Calculated properties

Within HSE06, the B-K pair (B_Si–K_i) in α-quartz SiO2 [P3221] (charge +1, spin 1/2, about C1 symmetry, nucleus: K with 7 O at 2.44 to 2.93 Å, part of the defect, 2.44 Å from the atom with the most spin) (remark: the isotropic part lacks core polarization) is found to have a ³⁹K hyperfine tensor eigenvalue smallest in magnitude of -1.40 MHz, a second-largest-magnitude principal hyperfine constant of ³⁹K of -1.61 MHz and a ³⁹K hyperfine coupling, principal component largest in absolute value of -1.78 MHz.